Calculated properties

We ran r2SCAN+rVV10 on an O atom (in a molecule with no bond to the surface; bonded to C; accepting an H bond from O) of intact adsorbed tBuCOOH on silylated SiO$_2$ (α-cristobalite, (101) face) with 2.4 –OSi(CH₃)₃ and 2.4 residual OH per nm² (adsorption density 0.61 nm⁻²) (remark: one of several forms of this termination; at best metastable, as a reacted form is lower) and found that its length of the O–C bond is 1.22 Å, its H···A distance as acceptor A in O–H···A is 1.92 Å and its perpendicular height above the outermost heavy atom of the adsorbate-free substrate is -1.1 Å.